First-principles data

Calculations on Hf2ZrSi3N8 (P1) (under biaxial strain of +2% in the (010) plane) with PBEsol yield a hole mass (harmonic mean over directions) of 1.317 m_e, an energy relative to the unstrained cell of 7.366 meV/atom and a mean in-plane stress, positive in tension of 4.938 GPa.
With LDA, we obtain for Sc3BSn (Pm-3m) ([111] axis strained uniaxially by +2%) an energy relative to the unstrained cell of 3.654 meV/atom and a uniaxial stress, positive in tension of 3.110 GPa.
Calculations on InGaAl2O6 (Cm) ([100] axis strained uniaxially by +1%) with PBE (remark: doubtful) yield a hole mass (harmonic mean over directions) of 3.697 m_e.
Calculations on WZrS2Te2 (P-6m2) with LDA (remark: doubtful: it includes the strain energy of another functional's geometry) yield an energy of formation of -0.81 eV/atom.
Calculations on a 2D sheet of ZrSe2 (zirconium(IV) selenide) with PBE yield an ionization energy of 5.62 eV.
With MEAM (force field), we obtain for B2 NiMn (Pm-3m) (strained +3% in shear between [001] and [110]) an energy relative to the unstrained cell of 3.004 meV/atom and a shear stress of 2.746 GPa.
With LDA, we obtain for NiCoSi4 (R-3m) (P = 1.5 GPa) a density of states within about 0.2 eV of the Fermi level of 0.180 states/eV per atom.
With PBE0, we obtain for MgVO3 (Cmcm) a largest spin moment on one atom of 1.019 μB.
With MACE-MPA-0 (machine-learned potential), we obtain for HgTiPt2 (Fm-3m) a lowest optical phonon at the zone centre (negative if imaginary) of 53.20 cm⁻¹.
With HSE06@PBE, we obtain for La2PbHfO6 (R-3) (P = 1.5 GPa) a calculated smallest direct gap of 3.713 eV.
Calculations on ordered AlAs0.5Sb0.5 (Cm) (under biaxial strain of -0.8% in the (100) plane) with PBEsol yield a longest distance from Sb to its first shell of neighbours of 2.679 Å and a strain normal to the (100) plane of 0.450 %.
Calculations on ordered Co2Ge0.5Si0.5 (Pmn21) with AM05 yield a density of states within about 0.4 eV of the Fermi level of 1.040 states/eV per atom, a spin polarisation near the Fermi level of -10.09 % and a largest spin moment on one atom of 0.359 μB.